Simulation summary

- cubic LiBH₄ (lithium borohydride) (P2₁3): HSE06 hybrid DFT calculated Eg (direct) 7.58 eV
- tetragonal Ni3 S4 Sr1 (I4̄2m): DFT (PBEsol) net magnetic moment μ 0.00 μ_B/atom
- rhombohedral H6 In1 La1 (R3̄), temperature: 300, bands: hse06, carriers: holes, doping: 19: strained cells' stresses (r²SCAN) longitudinal (P-wave) modulus fed into AMSET 108 GPa
- trigonal Br6 Ge1 Mg1 Rb2 (P3̄m1): r²SCAN+rVV10 net magnetic moment μ 0.00 μ_B/atom
- tetragonal Ga1 Ge3 Si6 (I4̄m2): DFT (PBEsol) volume per atom 21.1 Å^3/atom
- orthorhombic Cr1 S3 Sm1 (Pnma): r2SCAN meta-GGA volume per atom 18.8 Å^3/atom
- NaCl-type dysprosium arsenide: PBEsol, quasi-harmonic to first order DFT-PBEsol average linear TEC in the range 300–1000 K 10.0 ppm/K, average linear thermal expansion coefficient at 300 K (PBEsol) 9.7 ppm/K, average Grüneisen parameter at 300 K (PBEsol) 1.44
- hexagonal ordered BCl₁.₅I₁.₅ (P6̄): r²SCAN+rVV10 calculated band gap 2.87 eV
- ScHO (F-43m): HSE06 hybrid DFT calculated Eg (direct) 5.00 eV
- rhombohedral S1 Sb4 Te2 (R3̄m): rev-vdW-DF2 density ρ 6.08 g/cm³, formation energy with respect to competing phases 8 meV/atom, density of states at the Fermi level 0.02 per eV per atom
- tetragonal Os1 Sc2 (I4/mmm): r2SCAN meta-GGA ΔEf -0.44 eV per atom
- rutile tin dioxide, temperature: 300: r2SCAN meta-GGA κL along the highest-κ direction at 300 K (r2SCAN, BTE) 59.84 W/(m K), lowest directional κL at 300 K (r2SCAN) 39.24 W/(m K), r2SCAN anisotropy ratio (max/min) of the lattice thermal conductivity κL at 300 K 1.5, isotropic average of the lattice thermal conductivity tensor at 300 K without isotopic disorder (phonon Boltzmann equation, r2SCAN meta-GGA) 48.73 W/(m K), mean relative phonon linewidth at 300 K (r2SCAN) 0.7 %, fractional contribution of intermode tunnelling to κph at T = 300 K from the phonon Boltzmann equation in r2SCAN 0.0 %